First-principles data

| crystal | symmetry | method | Fermi-level density of states [per eV per atom] |
|---|---|---|---|
| tetragonal BaRh2Sn2 | I4/mmm | DFT-r2SCAN | 0.34 |